Simulation summary

Calculations on Pb substituting for In in InGaSb2 [Pmc21] (1 in 8) with DFT-r2SCAN yield a unit-cell edge length a of 4.483 Å, a b-axis length of 7.825 Å, a lattice parameter c of 7.381 Å, a doped-site bond distance d_avg, averaged over the 4 nearest neighbours of 2.955 Å and a relative variation of the volume per atom of 1.607 %.
With DFT-r2SCAN, we obtain for the (010) surface of Mn3Ru2CoAs3 [Amm2] (11.0 Å film) a work function of 4.23 eV.
Calculations on Ca3STe2 [P63/mmc, No. 194] with DFT-HSE06 yield a volume of 29.4 Å3/atom.
Calculations on Hf3Ru4In [C2/m, No. 12] with TASK yield a theoretical band gap of 0.00 eV.